Computed values

The reaction Hf(NMe2)4 → Hf(NMe2)3* + NMe2* (Hf(NMe2)4 = tetrakis(dimethylamido)hafnium) at a full inhibitor layer of (diethylamino)trimethylsilane (bound by SiMe3(NEt2) → SiC7H18N* + ½ H2; 2.0 per nm²) on bare W(110) surface (slab cell with a surface area of 1.48 nm²) was studied in r2SCAN+rVV10 (remark: not checked against measurements; other bonds change too; the inhibitors move aside, over an unknown barrier), where its adsorbed-product state energy with respect to the isolated reactants equals 0.85 eV.
The reaction SiH2(g) + H* → SiH3* (insertion in a surface bond) at a surface Si atom on Si(001)-2x1:H containing one C atom in the subsurface position right below the reaction site (lateral cell area of 2.36 nm²) was studied in ωB97M-V//r2SCAN+rVV10 with a CCSD(T) cluster correction (remark: not checked against measurements; a structure isn't fully relaxed), where its product energy referenced to the separated reactants equals -2.70 eV.
The reaction N-[C3H7Cl2Si]* + MoCl5 → N-MoCl4* + [C3H7Cl2Si]Cl at a full inhibitor layer of trichloro(propyl)silane (bound by Si(nPr)Cl3 + H* → SiC3H7Cl2* + HCl; 2.6 per nm²), less one molecule per cell, on a-Si<sub>3</sub>N<sub>4</sub> slab terminated by NH<sub>2</sub> (4.3 nm⁻²) and NH (4.3 nm⁻²) (slab cell with a surface area of 1.16 nm²) was studied in r2SCAN+rVV10 (remark: not checked against measurements; its edge-sharing tetrahedra may be unusually reactive; one patch of a glass that a learned potential made; the separated products may be too high; the slab has a lower form), where its overall reaction energy, separated reactants to separated products equals -1.64 eV.
Within rev-vdW-DF2, the reaction CH3C(O)CHCCH2* → CH3CCHCCH2* + O* on Al/Sc-terminated Al3Sc(111) (remark: not checked against measurements) is found to have an energy of reaction with all species adsorbed separately of -1.45 eV.
the reaction MoCp2* → Mo(cyclo[CCHCHCHCH])(Cp)* + H* on Mo(111) was studied in RPBE//rev-vdW-DF2 (remark: this method puts whole depositions too far uphill), where its energy of reaction with all species adsorbed separately equals -0.20 eV.
Within r2SCAN+rVV10//rev-vdW-DF2, the reaction SiH2CH3* → CH3* + SiH2* on Si-terminated NbSi2(10-12) (remark: not checked against measurements) is found to have an energy of reaction with all species adsorbed separately of -0.15 eV.
formation of cyclo[CCHCH<sub>2</sub>CHCHCHCHCH]* and H* from cyclo[CH<sub>2</sub>CHCHCHCHCHCHCH]* on the Cu(111) facet was studied in optB88-vdW//rev-vdW-DF2 (remark: not checked against measurements), where its energy of reaction with all species adsorbed separately equals 0.90 eV.
the reaction SiHOCH(CH2N(CH3)2)(CH3)* → SiOCH(CH2N(CH3)2)(CH3)* + H* on Ni/Si-terminated NiSi(010) (axes b < a < c) was studied in optB88-vdW//rev-vdW-DF2 (remark: not checked against measurements), where its energy of reaction with all species adsorbed separately equals -0.20 eV.